Pb<sub>2</sub>La<sub>2</sub>ZnW<sub>2</sub>O<sub>12</sub> in R-3 / r²SCAN / ΔE<sub>f</sub> -2.53 eV/atom